DFT results

Crystal & Case & Functional & Remark & log10 of the pseudo-first-order Eyring rate constant per bond in s⁻¹ at 80 °C and 1 mol/L etchant \\
\hline
the aqueous cleavage of the Ge-Cl bond of Ge(OH)3-Cl by F⁻ & 3 further explicit waters, etchant at 1 mol/L, associative path & DLPNO-CCSD(T)/CBS//B3LYP-D4 plus ωB97M-V/SMD solvation & this method missed its lab check; the change with temperature is unreliable & 6.9 \\
rupture of the Si–N linkage upon HF$_2$⁻ attack on Si(NH$_2$)$_3$–NH$_2$ (a molecular model of silicon nitride) in aqueous media & 3 extra explicit H2O, [etchant] = 1 M, associative pathway & PBE0-D3(BJ)/SMD//B3LYP-D4 & this method missed its lab check; the change with temperature is unreliable; ωB97M-V's Si-N barriers are far below those from measured etch rates & 6.1 \\